Calculated properties

With PBEsol on r2SCAN geometries, we obtain for an excess Ag atom in non-crystalline Si2N2O (energetically preferred site of each cell, arithmetic mean over cells) (remark: not checked against measurements; a learned potential made the glass; the guest binds to a flaw of the glass in some cells; this method may prefer other sites; a charge between them is left out, as it didn't stay on the guest) a (+1/-1) transition level above the valence band of 1.86 eV.
Calculations on niobium incorporated on the gallium sublattice in GaP (ground-state configuration in each charge state) with r2SCAN meta-GGA (remark: the spin is unsure; not checked against measurements) yield a (0/-1) acceptor level above the valence band of 1.80 eV, a pressure coefficient of ε(0/-1) − EV of -9 meV/GPa and a pressure coefficient of EC − ε(0/-1) of -10 meV/GPa.
Calculations on interstitial Ta in alpha-Al2O3 [R-3c] (net spin 2 μB at charge -1 and 1 μB at charge -2, in a metastable form at charge -1) with HISS (remark: one charge is never the lowest (negative U); this method missed its lab check) yield a (-1/-2) double acceptor level above the valence band of 6.77 eV and a (-1/-2) double acceptor level below the conduction band of 2.68 eV.
Calculations on interstitial copper in clausthalite (PbSe) with HSE06 + a hydrogenic model with r2SCAN's band mass (remark: a lower state may be missing; spin-orbit coupling matters here, and is left out; less sure for a partly filled d or f shell; this method missed its lab check) yield a (+1/0) donor level above the valence band of 0.72 eV and a (+1/0) donor level below the conduction band of 0.00 eV.
With r2SCAN meta-GGA, we obtain for an extra Ir atom in densified amorphous SiO2 (mean over cells' lowest sites) (remark: not checked against measurements; the glass is a bond-switching model) a (+3/+2) triple donor level above the valence band of 0.07 eV, a (+2/+1) double donor level above the valence band of 1.65 eV, a (+1/0) donor level above the valence band of 2.30 eV and a (0/-1) acceptor level above the valence band of 3.94 eV.
Calculations on phosphorus incorporated on the carbon sublattice neighboring beryllium incorporated on the silicon sublattice in 4H-SiC [P6_3mc] (ground-state configuration in each charge state) with r2SCAN meta-GGA (remark: the spin is unsure; not checked against measurements) yield a (+1/0) donor level above the valence band of 0.03 eV, a pressure coefficient of ε(+1/0) − EV of 4 meV/GPa and a pressure coefficient of EC − ε(+1/0) of -2 meV/GPa.
Calculations on an indium vacancy neighboring tellurium incorporated on the arsenic sublattice in CuAu-type InGaAs2 (chemically ordered alloy, most stable configuration at every charge state) with HSE06 hybrid DFT (remark: the spin is unsure; not checked against measurements) yield a (0/-1) acceptor level above the valence band of 0.23 eV, a pressure coefficient of ε(0/-1) − EV of -29 meV/GPa and a pressure coefficient of EC − ε(0/-1) of 132 meV/GPa.
With rev-vdW-DF2, we obtain for Pt on S's site in free-standing monolayer 1T-SnS2 (remark: such values missed their lab check) a (+2/0) transition level above the valence band of 0.23 eV, a (+2/0) transition level below the conduction band of 1.26 eV and a position of the +2/0 defect transition level relative to E_vac of -6.72 eV.
With r2SCAN meta-GGA, we obtain for antimony incorporated on the silicon sublattice in sinoite (Si2N2O) (overall spin moment 1 μB when the defect charge is -2, 0 μB when it is -3, metastable arrangement when it is -3) (remark: one charge is never the lowest (negative U); the same atoms are lower as another defect; this method missed its lab check) a (-2/-3) triple acceptor level above the valence band of 4.94 eV and a (-2/-3) triple acceptor level below the conduction band of 0.69 eV.
Calculations on interstitial hydrogen neighboring an oxygen vacancy in monoclinic HfO2 (O site with Hf coordination number 3 and average bond distance 2.08 Å, supercell moment 0 μB for charge +1, 1 μB for charge 0) with HSE06 hybrid DFT (remark: one charge is never the lowest (negative U)) yield a (+1/0) donor level above the valence band of 5.29 eV and a (+1/0) donor level below the conduction band of 0.43 eV.
With HSE06 hybrid DFT, we obtain for Ir on C's site in Si2CN4 [Aea2] (remark: spin-orbit coupling matters here, and is left out; less sure for a partly filled d or f shell; the host's gap may be too narrow) a (+1/0) donor level above the valence band of 1.85 eV, a (+1/0) donor level below the conduction band of 3.93 eV, a (0/-1) acceptor level above the valence band of 2.36 eV, a (0/-1) acceptor level below the conduction band of 3.42 eV, a (-1/-2) double acceptor level above the valence band of 4.16 eV and a (-1/-2) double acceptor level below the conduction band of 1.63 eV.
Calculations on Mo-substitutional Bi in freestanding ML 2H-MoSe2 with dielectric-dependent range-separated hybrid r2SCAN (remark: such values missed their lab check) yield a (+1/0) donor level above the valence band of 0.51 eV, a (+1/0) donor level below the conduction band of 1.93 eV, a position of the +1/0 defect transition level relative to E_vac of -5.48 eV, a (0/-1) acceptor level above the valence band of 1.30 eV, a (0/-1) acceptor level below the conduction band of 1.14 eV and a position of the 0/-1 defect transition level relative to E_vac of -4.69 eV.